At the LDA level, Cu substituting for Pd (10-fold site) in Pd5S2 (P-1) (1 in 20) (remark: doubtful: the average over energy may be far from the value at the Fermi level itself, and can even change the other way) shows a density of states within about 0.4 eV of the Fermi level of 0.597 states/eV per atom. According to GGA-PBEsol, RhHf5Sb2(101) (I4/mcm) (4.9 Å slab) has a surface energy of 1.52 J/m2. At the optPBE-vdW level, Cu7Cr (Fm-3m) shows a density of states within about 0.4 eV of the Fermi level of 0.377 states/eV per atom, a spin polarisation near the Fermi level of -5.86 % and a largest spin moment on one atom of 3.387 μB. At the r²SCAN level, AlZrMg14 (Amm2) shows a density of states within about 0.4 eV of the Fermi level of 0.441 states/eV per atom.